Computed values

Co–CH₃N(CH₃)CH₂CHN(CH₃)CH₃ bond cleavage in adsorbed Co(CH₃N(CH₃)CH₂CHN(CH₃)CH₃) on Co(0001), with both fragments staying adsorbed by optB88-vdW//rev-vdW-DF2 (remark: this method puts whole depositions too far uphill) -> reaction energy (each species adsorbed separately) 0.20 eV
CH₃CO* dissociation into CH₃* and CO* on Ru(101̄5) by harmonic transition-state theory on rev-vdW-DF2 (remark: this method missed its lab check on barriers) -> log10 of the forward rate constant in s⁻¹ (200 °C) 6.5, log10 of the forward rate constant in s⁻¹ (300 °C) 7.8, log10 of the forward rate constant in s⁻¹ (400 °C) 8.8, log10 of the backward rate constant in s⁻¹ (300 °C, per site at unit coverages) 0.5
cubic iridium (Ir) (space group Fm3̄m, No. 225), B bound to a monovacancy, vacancies in equilibrium, under 1 bar each of B2H6 and H2, if no compound forms by RPBE on rescaled r2SCAN geometries (remark: not checked against measurements) -> log10 of the solubility in B atoms per host atom (100 °C) -11.0, log10 of the solubility in B atoms per host atom (400 °C) -3.4
wurtzite Al₀.₆₇Sc₀.₃₃N(0001) capacitor with short-circuited Al(111) electrodes, 8 cation planes thick, ordered alloy with zigzag chains of the rarer cation, fcc Al strained to fit the film, abrupt single-domain model, with 1/3 N removed and 1/3 O added for each outermost cation at its top interface, polarized toward the top interface by PBEsol with a finer k-mesh on r2SCAN+rVV10 geometries (remark: the same calculation in HSE06 missed its lab check; an electrode reconstructed; a band edge may be pinned at the Fermi level) -> electron barrier (interface that the polarization points away from) 0.67 eV, electron barrier (interface that the polarization points toward) 0.24 eV, hole barrier (interface that the polarization points away from) 2.07 eV, hole barrier (interface that the polarization points toward) 2.49 eV
(101)-oriented α-cristobalite SiO₂ with 4.9 single surface silanol groups per square nanometer, etch step (*O)3Si(CF3) + HCl(g) → (*O)2SiCl(CF3) + *OH (HCl breaking the Si-O back bond), 1.63 nm² cell by HSE06-D3(BJ)//r2SCAN+rVV10 (remark: r2SCAN+rVV10 missed its lab check on barriers) -> activation barrier (from the adsorbed state) 1.66 eV, transition-state energy (relative to the separated reactants) 1.26 eV, reverse barrier 0.98 eV
SiClN(C(CH₃)(NCH₃))(CH₃)* + Cl* formation from SiCl₂N(C(CH₃)(NCH₃))(CH₃)* on (100)-oriented, Co/Si-terminated CoSi by harmonic transition-state theory on r2SCAN+rVV10//rev-vdW-DF2 (remark: the same calculation in rev-vdW-DF2 missed its lab check on barriers; the slab's lower magnetic state isn't used) -> log10 of the forward rate constant in s⁻¹ (200 °C) 5.2, log10 of the forward rate constant in s⁻¹ (300 °C) 6.6, log10 of the forward rate constant in s⁻¹ (400 °C) 7.6, log10 of the backward rate constant in s⁻¹ (300 °C, per site at unit coverages) 9.2
HfCl₄ adsorbed on silicon (100)-(2×1) with one NH₂ and one H on every dimer, the NH₂ groups lined up on the same side of the row, coverage 0.85 per nm², intact by rev-vdW-DF2//r2SCAN+rVV10 (remark: not checked against measurements) -> adsorption energy (negative if bound) -1.60 eV
glassy InGaZnO₄, O atom (neighbours Ga at 1.85 Å (which has 4 O), In at 2.12 Å (5 O), In at 2.15 Å (5 O); 3.6 Å from the defect) at an O vacancy (charge 0; the missing O was bonded to 3 In and 1 Ga; nearest metals Ga at 1.4 Å, In at 1.9 Å, In at 2.2 Å, In at 2.6 Å and Ga at 3.4 Å), 1 eV broadening, energy scale calibrated to ZnO's measured peak by r2SCAN with half a core hole (remark: such values missed their lab check; a learned potential made the glass) -> onset of the O K-edge absorption (where the cross-section reaches 0.25 Mb) 531.77 eV, centroid of the O K-edge absorption (over 528 to 548 eV) 538.75 eV, peak energy of the O K-edge absorption (1st of 3 peaks) 534.7 eV, peak energy of the O K-edge absorption (2nd of 3 peaks) 539.0 eV, peak energy of the O K-edge absorption (3rd of 3 peaks) 547.1 eV
isolated TiO₂(110) slab of 3 cation planes built from the α-PbO₂-like Pbcn phase, indexed on a 4.5 × 5.5 × 4.9 Å cell, bare by one-shot HSE06 on r2SCAN+rVV10 orbitals and geometries (remark: not checked against measurements; one-shot gaps come out too wide in this compound; the k-mesh can miss a band edge) -> electron affinity (mean of both faces) 3.69 eV, calculated band gap (counting any surface states) 4.63 eV
a vacancy of Al at the 180° domain wall on (21-30) in wurtzite AlN, an IDB* with a kink every 2½ cells, whose step moves those kinks, charge -3, one defect per 82 Å² of wall by HSE06 on r2SCAN+rVV10 geometries (remark: not checked against measurements) -> barrier for the same area of wall without the defect 1.011 eV
MgO (space group Fm-3m), interstitial P, charge +3 by HSE06 -> on-site force constant of P (softest direction) 39.2 eV/Å², on-site force constant of P (intermediate direction) 39.2 eV/Å², on-site force constant of P (stiffest direction) 51.6 eV/Å²
Mo(110) with adsorbed CHF₃ and no other surface species or termination layer, coverage 0.89 per nm², intact by rev-vdW-DF2 (remark: the same calculation in r2SCAN+rVV10 missed its lab check) -> adsorption energy (negative if bound) -0.17 eV
gas-phase reaction SiH3(SH) → SiH2 + H2S by ωB97M(2)//PBE0-D3(BJ) (remark: not checked against measurements) -> reaction enthalpy at 298 K 275.3 kJ/mol
S-site Ga in free-standing GaS single layer by r2SCAN+rVV10 (remark: such values missed their lab check) -> transition level above valence band (0/-1) 1.54 eV, transition level below conduction band (0/-1) 1.26 eV, transition level relative to the vacuum level (0/-1) -4.95 eV, transition level above valence band (-1/-2) 3.54 eV, transition level below conduction band (-1/-2) -0.73 eV, transition level relative to the vacuum level (-1/-2) -2.96 eV
single Bi atom on freestanding 1H-WSe₂ monolayer with two adjacent Se column vacancies (four Se atoms missing), where it lands, in a periodic sheet of 77 atoms by r2SCAN+rVV10 -> highest filled level relative to the vacuum (on the atom's side) -5.09 eV, lowest empty level relative to the vacuum (on the atom's side) -4.74 eV
the gas-phase reaction ZnCp2 → ZnCp + Cp by CCSD(T)//PBE0-D3(BJ) (remark: not checked against measurements) -> bond dissociation enthalpy at 298 K 264.4 kJ/mol
polar orthorhombic (Pca21) ZrO2 with Ti on 6.25% of the cation sites, (001) film at -1% biaxial strain, one quasi-random Zr30Ti2O64 cell by r2SCAN (remark: not checked against measurements) -> mean static permittivity (at fixed strain) 27.6, static permittivity normal to the film (at fixed strain) 30.7, mean optical permittivity 5.15, static permittivity along the long axis a (at fixed strain) 22.9, static permittivity along b (at fixed strain) 29.3, static permittivity along the polar axis c (at fixed strain) 30.7
3C-silicon carbide (space group F4̄3m, No. 216), migration of the Sn interstitial, path: the lowest for long-range travel, charge +4 by HSE06 (remark: a rival form or path lies close; not checked against measurements) -> migration volume (positive if pressure raises the barrier) 1.8 Å³, slope of the migration barrier with tensile biaxial strain in the (001) plane (minimum over orientations) -182 meV/%, slope of the migration barrier with tensile biaxial strain in the (001) plane (maximum over orientations) 38 meV/%, slope of the migration barrier with tensile strain under uniaxial stress along [110] (minimum over orientations) -190 meV/%, slope of the migration barrier with tensile strain under uniaxial stress along [110] (maximum over orientations) 83 meV/%
CaAuGa (space group Pnma), r2SCAN structure, axes b < a < c by LAK -> product ρλ of resistivity and mean free path (constant mean free path, along a) 30.1 ×10⁻¹⁶ Ω m², product ρλ of resistivity and mean free path (constant mean free path, along b) 16.2 ×10⁻¹⁶ Ω m², product ρλ of resistivity and mean free path (constant mean free path, along c) 15.7 ×10⁻¹⁶ Ω m², product ρλ of resistivity and mean free path (constant mean free path, from the conductivity's mean over directions) 18.9 ×10⁻¹⁶ Ω m²
aqueous conversion of [Ta(SO3)(OH)3(H2O)] (distorted octahedral, singlet, ligand bound by 2 O) to [Ta(SO3)(OH)3(H2O)2] (octahedral, singlet, ligand bound by 1 O), balanced by liquid water; ligand, in any protonation state: sulfite by LC-ωPBE-D3(BJ)/SMD//B3LYP-D4 with no outer waters (remark: not checked against measurements) -> standard Gibbs energy change at 25 °C 23.5 kJ/mol
reaction InCl₂(NSi₂H₆)(g) → InCl₂(g) + NSi₂H₆(g) by CCSD(T)//ωB97X-D3(BJ) (remark: not checked against measurements) -> bond dissociation energy at 0 K 3.36 eV
Ni single atom + V_Se(top) in free-standing GaSe monolayer by rev-vdW-DF2 on r2SCAN+rVV10 geometries (remark: the same calculation in r2SCAN+rVV10 missed its lab check) -> binding energy (at its deepest site, against the free atom, positive if bound) 5.39 eV, energy relative to the free atom (at the transition state for passing through) -3.14 eV
orthorhombic ScAlGe (space group Cmcm, No. 63), r2SCAN structure, axes a < c < b by LAK -> ballistic conductance per area (across the (111) plane) 0.420 ×10¹⁵ S/m²
CF₃CO⁺ formation from gaseous CF₃CHO⁺ by neutral loss of H, parent molecule: trifluoroacetaldehyde by ωB97M-V//ωB97X-D3(BJ) (remark: not checked against measurements) -> dissociation energy at 0 K 1.42 eV